Simulation summary

## Pd2Cu9Au3 [I4/mmm]
optPBE-vdW results
remark: doubtful: it includes the strain energy of another functional's geometry
mixing energy relative to PdAu6 and PdCu6 in the P4/mmm structure: -42.12 meV/atom